r²SCAN+rVV10 shifted to the HSE06 gap predicts that CsBS2 (R-3c) has a photon energy at which the direct absorption coefficient reaches 1 μm⁻¹ of 4.10 eV, a calculated absorption threshold measured from the band-gap energy of 0.24 eV, a photon energy at which the direct absorption coefficient reaches 10 μm⁻¹ of 4.42 eV, a linear absorption coefficient (direct transitions, 589 nm) of 0.00 per μm and an ideal solar cell efficiency for a 0.5 μm thick absorber with direct absorption only of 0.0 %. r²SCAN+rVV10 shifted to the HSE06 gap gives CsCdZnCl5 (C2/c) a photon energy at which the direct absorption coefficient reaches 1 μm⁻¹ of 4.89 eV, a calculated absorption threshold measured from the band-gap energy of 0.15 eV, a photon energy at which the direct absorption coefficient reaches 10 μm⁻¹ of 5.56 eV, a linear absorption coefficient (direct transitions, 589 nm) of 0.00 per μm and an ideal solar cell efficiency for a 0.5 μm thick absorber with direct absorption only of 0.0 %. r²SCAN+rVV10 shifted to the HSE06 gap gives Rb3Dy2ErS6 (C2/m) (remark: 4f levels left out) a photon energy at which the direct absorption coefficient reaches 1 μm⁻¹ of 3.90 eV, a calculated absorption threshold measured from the band-gap energy of 0.70 eV, a photon energy at which the direct absorption coefficient reaches 10 μm⁻¹ of 3.96 eV, a linear absorption coefficient (direct transitions, 589 nm) of 0.00 per μm and an ideal solar cell efficiency for a 0.5 μm thick absorber with direct absorption only of 0.1 %. r²SCAN+rVV10 shifted to the HSE06 gap predicts that Cs2Mo2O7 (C2/m) has a photon energy at which the direct absorption coefficient reaches 1 μm⁻¹ of 5.28 eV, a calculated absorption threshold measured from the band-gap energy of 0.13 eV, a photon energy at which the direct absorption coefficient reaches 10 μm⁻¹ of 5.38 eV, a linear absorption coefficient (direct transitions, 589 nm) of 0.00 per μm and an ideal solar cell efficiency for a 0.5 μm thick absorber with direct absorption only of 0.0 %. r²SCAN+U shifted to the HSE06 gap predicts that CaLaFeTaO6 (Pc) has a photon energy at which the direct absorption coefficient reaches 1 μm⁻¹ of 3.20 eV, a calculated absorption threshold measured from the band-gap energy of 0.14 eV, a photon energy at which the direct absorption coefficient reaches 10 μm⁻¹ of 4.85 eV, a linear absorption coefficient (direct transitions, 589 nm) of 0.00 per μm and an ideal solar cell efficiency for a 0.5 μm thick absorber with direct absorption only of 2.5 %. r²SCAN+U shifted to the HSE06 gap gives La3YFe4O12 (Pm) a photon energy at which the direct absorption coefficient reaches 1 μm⁻¹ of 3.74 eV, a calculated absorption threshold measured from the band-gap energy of 0.10 eV, a photon energy at which the direct absorption coefficient reaches 10 μm⁻¹ of 3.95 eV, a linear absorption coefficient (direct transitions, 589 nm) of 0.00 per μm and an ideal solar cell efficiency for a 0.5 μm thick absorber with direct absorption only of 0.5 %. r²SCAN shifted to the HSE06 gap gives BaGa2O(BO3)2 (R32) a photon energy at which the direct absorption coefficient reaches 1 μm⁻¹ of 5.84 eV, a calculated absorption threshold measured from the band-gap energy of 0.11 eV, a photon energy at which the direct absorption coefficient reaches 10 μm⁻¹ of 7.41 eV, a linear absorption coefficient (direct transitions, 589 nm) of 0.00 per μm and an ideal solar cell efficiency for a 0.5 μm thick absorber with direct absorption only of 0.0 %. r²SCAN+U shifted to the HSE06 gap gives Y2ZnNiO6 (R-3) a photon energy at which the direct absorption coefficient reaches 1 μm⁻¹ of 2.95 eV, a calculated absorption threshold measured from the band-gap energy of 0.39 eV, a photon energy at which the direct absorption coefficient reaches 10 μm⁻¹ of 3.07 eV, a linear absorption coefficient (direct transitions, 589 nm) of 0.00 per μm and an ideal solar cell efficiency for a 0.5 μm thick absorber with direct absorption only of 4.3 %. r²SCAN+rVV10 shifted to the HSE06 gap predicts that C7H16N6O3 (P-1) has a photon energy at which the direct absorption coefficient reaches 1 μm⁻¹ of 4.04 eV, a calculated absorption threshold measured from the band-gap energy of 0.01 eV, a photon energy at which the direct absorption coefficient reaches 10 μm⁻¹ of 4.26 eV, a linear absorption coefficient (direct transitions, 589 nm) of 0.00 per μm and an ideal solar cell efficiency for a 0.5 μm thick absorber with direct absorption only of 0.0 %. r²SCAN+U shifted to the HSE06 gap gives Fr2UF7 (C2/c) a photon energy at which the direct absorption coefficient reaches 1 μm⁻¹ of 5.23 eV, a calculated absorption threshold measured from the band-gap energy of 1.75 eV, a photon energy at which the direct absorption coefficient reaches 10 μm⁻¹ of 5.80 eV, a linear absorption coefficient (direct transitions, 589 nm) of 0.00 per μm and an ideal solar cell efficiency for a 0.5 μm thick absorber with direct absorption only of 0.1 %. r²SCAN shifted to the HSE06 gap gives Sr2InSbO6 (C2/m) a photon energy at which the direct absorption coefficient reaches 1 μm⁻¹ of 4.08 eV, a calculated absorption threshold measured from the band-gap energy of 0.58 eV, a photon energy at which the direct absorption coefficient reaches 10 μm⁻¹ of 4.57 eV, a linear absorption coefficient (direct transitions, 589 nm) of 0.00 per μm and an ideal solar cell efficiency for a 0.5 μm thick absorber with direct absorption only of 0.0 %. r²SCAN shifted to the HSE06 gap predicts that La5As2O10Br (C2/m) has a photon energy at which the direct absorption coefficient reaches 1 μm⁻¹ of 4.49 eV, a calculated absorption threshold measured from the band-gap energy of 0.08 eV, a photon energy at which the direct absorption coefficient reaches 10 μm⁻¹ of 5.01 eV, a linear absorption coefficient (direct transitions, 589 nm) of 0.00 per μm and an ideal solar cell efficiency for a 0.5 μm thick absorber with direct absorption only of 0.0 %. r²SCAN+rVV10 shifted to the HSE06 gap gives RbSrNbS4 (P21/m) a photon energy at which the direct absorption coefficient reaches 1 μm⁻¹ of 3.37 eV, a calculated absorption threshold measured from the band-gap energy of 0.32 eV, a photon energy at which the direct absorption coefficient reaches 10 μm⁻¹ of 3.50 eV, a linear absorption coefficient (direct transitions, 589 nm) of 0.00 per μm and an ideal solar cell efficiency for a 0.5 μm thick absorber with direct absorption only of 1.9 %. r²SCAN+U shifted to the HSE06 gap predicts that Na2VCl4 (Cmmm) has a photon energy at which the direct absorption coefficient reaches 1 μm⁻¹ of 4.74 eV, a calculated absorption threshold measured from the band-gap energy of 0.28 eV, a photon energy at which the direct absorption coefficient reaches 10 μm⁻¹ of 5.88 eV, a linear absorption coefficient (direct transitions, 589 nm) of 0.00 per μm and an ideal solar cell efficiency for a 0.5 μm thick absorber with direct absorption only of 0.0 %. r²SCAN+rVV10 shifted to the HSE06 gap gives C14H14Br2N6O (P-1) a photon energy at which the direct absorption coefficient reaches 1 μm⁻¹ of 3.83 eV, a calculated absorption threshold measured from the band-gap energy of 0.03 eV, a photon energy at which the direct absorption coefficient reaches 10 μm⁻¹ of 3.90 eV, a linear absorption coefficient (direct transitions, 589 nm) of 0.00 per μm and an ideal solar cell efficiency for a 0.5 μm thick absorber with direct absorption only of 0.2 %. r²SCAN+U shifted to the HSE06 gap predicts that LiCoAlF6 (P42nm) has a photon energy at which the direct absorption coefficient reaches 1 μm⁻¹ of 7.32 eV, a calculated absorption threshold measured from the band-gap energy of 2.03 eV, a photon energy at which the direct absorption coefficient reaches 10 μm⁻¹ of 9.19 eV, a linear absorption coefficient (direct transitions, 589 nm) of 0.00 per μm and an ideal solar cell efficiency for a 0.5 μm thick absorber with direct absorption only of 0.0 %. r²SCAN shifted to the HSE06 gap gives CmVO4 (I41/amd) a photon energy at which the direct absorption coefficient reaches 1 μm⁻¹ of 4.34 eV, a calculated absorption threshold measured from the band-gap energy of 0.13 eV, a photon energy at which the direct absorption coefficient reaches 10 μm⁻¹ of 4.88 eV, a linear absorption coefficient (direct transitions, 589 nm) of 0.00 per μm and an ideal solar cell efficiency for a 0.5 μm thick absorber with direct absorption only of 0.0 %. r²SCAN+rVV10 shifted to the HSE06 gap predicts that C10H14O2 (P21/c) has a photon energy at which the direct absorption coefficient reaches 1 μm⁻¹ of 4.43 eV, a calculated absorption threshold measured from the band-gap energy of 0.03 eV, a photon energy at which the direct absorption coefficient reaches 10 μm⁻¹ of 4.56 eV, a linear absorption coefficient (direct transitions, 589 nm) of 0.00 per μm and an ideal solar cell efficiency for a 0.5 μm thick absorber with direct absorption only of 0.0 %. r²SCAN shifted to the HSE06 gap gives CsHgInF6 (Imma) a photon energy at which the direct absorption coefficient reaches 1 μm⁻¹ of 5.22 eV, a calculated absorption threshold measured from the band-gap energy of 1.26 eV, a photon energy at which the direct absorption coefficient reaches 10 μm⁻¹ of 6.11 eV, a linear absorption coefficient (direct transitions, 589 nm) of 0.00 per μm and an ideal solar cell efficiency for a 0.5 μm thick absorber with direct absorption only of 0.0 %. r²SCAN+U+rVV10 shifted to the HSE06 gap gives C12H18MnO14S2 (P-1) a photon energy at which the direct absorption coefficient reaches 1 μm⁻¹ of 4.18 eV, a calculated absorption threshold measured from the band-gap energy of 1.16 eV, a photon energy at which the direct absorption coefficient reaches 10 μm⁻¹ of 4.45 eV, a linear absorption coefficient (direct transitions, 589 nm) of 0.00 per μm and an ideal solar cell efficiency for a 0.5 μm thick absorber with direct absorption only of 0.7 %. r²SCAN shifted to the HSE06 gap gives La(SeO3)F (P21/m) a photon energy at which the direct absorption coefficient reaches 1 μm⁻¹ of 5.81 eV, a calculated absorption threshold measured from the band-gap energy of 0.12 eV, a photon energy at which the direct absorption coefficient reaches 10 μm⁻¹ of 6.34 eV, a linear absorption coefficient (direct transitions, 589 nm) of 0.00 per μm and an ideal solar cell efficiency for a 0.5 μm thick absorber with direct absorption only of 0.0 %. r²SCAN shifted to the HSE06 gap gives MgSn(PO4)2 (C2/m) a photon energy at which the direct absorption coefficient reaches 1 μm⁻¹ of 5.90 eV, a calculated absorption threshold measured from the band-gap energy of 0.95 eV, a photon energy at which the direct absorption coefficient reaches 10 μm⁻¹ of 6.58 eV, a linear absorption coefficient (direct transitions, 589 nm) of 0.00 per μm and an ideal solar cell efficiency for a 0.5 μm thick absorber with direct absorption only of 0.0 %. r²SCAN+rVV10 shifted to the HSE06 gap gives C14H14Cl2N4Pb (P2/c) a photon energy at which the direct absorption coefficient reaches 1 μm⁻¹ of 2.92 eV, a calculated absorption threshold measured from the band-gap energy of 0.07 eV, a photon energy at which the direct absorption coefficient reaches 10 μm⁻¹ of 3.60 eV, a linear absorption coefficient (direct transitions, 589 nm) of 0.00 per μm and an ideal solar cell efficiency for a 0.5 μm thick absorber with direct absorption only of 4.0 %. r²SCAN shifted to the HSE06 gap predicts that ordered Mg0.75Zn0.25O (P4/mmm) has a photon energy at which the direct absorption coefficient reaches 1 μm⁻¹ of 5.40 eV, a calculated absorption threshold measured from the band-gap energy of 0.87 eV, a photon energy at which the direct absorption coefficient reaches 10 μm⁻¹ of 5.95 eV, a linear absorption coefficient (direct transitions, 589 nm) of 0.00 per μm and an ideal solar cell efficiency for a 0.5 μm thick absorber with direct absorption only of 0.0 %. r²SCAN shifted to the HSE06 gap predicts that CaSc2HfO6 (R3) has a photon energy at which the direct absorption coefficient reaches 1 μm⁻¹ of 6.41 eV, a calculated absorption threshold measured from the band-gap energy of 0.07 eV, a photon energy at which the direct absorption coefficient reaches 10 μm⁻¹ of 6.49 eV, a linear absorption coefficient (direct transitions, 589 nm) of 0.00 per μm and an ideal solar cell efficiency for a 0.5 μm thick absorber with direct absorption only of 0.0 %. r²SCAN+rVV10 shifted to the HSE06 gap gives LuBiCl6 (C2) a photon energy at which the direct absorption coefficient reaches 1 μm⁻¹ of 5.05 eV, a calculated absorption threshold measured from the band-gap energy of 0.04 eV, a photon energy at which the direct absorption coefficient reaches 10 μm⁻¹ of 5.10 eV, a linear absorption coefficient (direct transitions, 589 nm) of 0.00 per μm and an ideal solar cell efficiency for a 0.5 μm thick absorber with direct absorption only of 0.0 %. r²SCAN+rVV10 shifted to the HSE06 gap gives CsBiHgBr6 (P312) a photon energy at which the direct absorption coefficient reaches 1 μm⁻¹ of 3.85 eV, a calculated absorption threshold measured from the band-gap energy of 0.37 eV, a photon energy at which the direct absorption coefficient reaches 10 μm⁻¹ of 4.41 eV, a linear absorption coefficient (direct transitions, 589 nm) of 0.00 per μm and an ideal solar cell efficiency for a 0.5 μm thick absorber with direct absorption only of 0.2 %. r²SCAN+rVV10 shifted to the HSE06 gap predicts that CH4N3Rb (Pnma) has a photon energy at which the direct absorption coefficient reaches 1 μm⁻¹ of 5.58 eV, a calculated absorption threshold measured from the band-gap energy of 0.16 eV, a photon energy at which the direct absorption coefficient reaches 10 μm⁻¹ of 6.06 eV, a linear absorption coefficient (direct transitions, 589 nm) of 0.00 per μm and an ideal solar cell efficiency for a 0.5 μm thick absorber with direct absorption only of 0.0 %. r²SCAN+U+rVV10 shifted to the HSE06 gap gives Tl2CdMnCl6 (R-3) a photon energy at which the direct absorption coefficient reaches 1 μm⁻¹ of 4.67 eV, a calculated absorption threshold measured from the band-gap energy of 0.89 eV, a photon energy at which the direct absorption coefficient reaches 10 μm⁻¹ of 5.14 eV, a linear absorption coefficient (direct transitions, 589 nm) of 0.00 per μm and an ideal solar cell efficiency for a 0.5 μm thick absorber with direct absorption only of 0.0 %. r²SCAN shifted to the HSE06 gap gives La4Hf3O12 (P-1) a photon energy at which the direct absorption coefficient reaches 1 μm⁻¹ of 5.65 eV, a calculated absorption threshold measured from the band-gap energy of 0.38 eV, a photon energy at which the direct absorption coefficient reaches 10 μm⁻¹ of 6.24 eV, a linear absorption coefficient (direct transitions, 589 nm) of 0.00 per μm and an ideal solar cell efficiency for a 0.5 μm thick absorber with direct absorption only of 0.0 %. r²SCAN shifted to the HSE06 gap predicts that K5TaO5 (C2/c) has a photon energy at which the direct absorption coefficient reaches 1 μm⁻¹ of 4.28 eV, a calculated absorption threshold measured from the band-gap energy of 0.14 eV, a photon energy at which the direct absorption coefficient reaches 10 μm⁻¹ of 5.40 eV, a linear absorption coefficient (direct transitions, 589 nm) of 0.00 per μm and an ideal solar cell efficiency for a 0.5 μm thick absorber with direct absorption only of 0.0 %. r²SCAN+rVV10 shifted to the HSE06 gap gives RbBe2ScCl8 (R-3) a photon energy at which the direct absorption coefficient reaches 1 μm⁻¹ of 4.45 eV, a calculated absorption threshold measured from the band-gap energy of 0.04 eV, a photon energy at which the direct absorption coefficient reaches 10 μm⁻¹ of 5.24 eV, a linear absorption coefficient (direct transitions, 589 nm) of 0.00 per μm and an ideal solar cell efficiency for a 0.5 μm thick absorber with direct absorption only of 0.0 %.